Q: What does r2SCAN give for the (112) surface of K2NiF4-type dicalcium germanate?
A: The surface energy σ is 1.22 J m⁻².

Q: What does HSE06 give for Zn2Fe2Tc2O9 (P-3c1)?
A: The calculated smallest valence-to-conduction band separation at the same k-point is 2.63 eV.

Q: What does r2SCAN give for Zr3N (Pnma)?
A: The atomic volume is 18.3 Å3/atom.

Task: estimate the r2SCAN result for LaHfNbO5 (P2/c).
Answer: formation energy from the elements -3.35 eV/atom

Task: estimate the r2SCAN result for NiZn3 (Pm-3m).
Answer: density ρ 8.42 g/cm^3, energy relative to competing phases 43 meV/atom, E_coh 2.43 eV/atom and electronic DOS g(E_F) 0.34 per eV per atom

Q: What does r2SCAN+rVV10 give for Sc₂Br₃ (C2/m)?
A: The compression modulus is 20 GPa.

Q: What does r2SCAN0 give for ice VIII (dihydrogen monoxide)?
A: The net spin moment is 0.00 Bohr magnetons per atom.

Task: estimate the r2SCAN result for Hf₂IrAuGe₂ (P2₁/m).
Answer: net spin moment 0.00 Bohr magnetons per atom

Task: estimate the r2SCAN result for the (110) surface of VMn₇C (P4/mmm).
Answer: surface energy σ 1.57 J m⁻²

Task: estimate the BEEF-vdW result for Pt2Rh3O7 (P3) (compare: mixture).
Answer: formation energy calculated with the BEEF-vdW functional -0.516 eV/atom, Bayesian error estimate for the energy of formation (BEEF-vdW) 0.254 eV/atom, uncertainty in the energy above the competing-phase mixture 46 meV/atom and fraction of ensemble samples in which its formation from the competing phases is energetically favourable 0.00 %

Q: What does r2SCAN give for Y₂FeRuC₂ (Pmmm)?
A: The net spin moment is 0.00 Bohr magnetons per atom.

Q: What does r2SCAN+rVV10 give for SbSe3 (P-1)?
A: The net spin moment is 0.00 Bohr magnetons per atom.